bond-order (force field) predicts that ZnCdTe2 [P-4m2] (+2.4% biaxial strain in the (001) plane) (remark: without LO-TO splitting) has a highest phonon wavenumber at q = 0 (without LO–TO splitting) of 232 1/cm. MACE-MPA-0 (machine-learned potential) gives BaCaHf$_{2}$O$_{6}$ [P4/mmm] (remark: without LO-TO splitting) a highest phonon wavenumber at q = 0 (without LO–TO splitting) of 790 1/cm.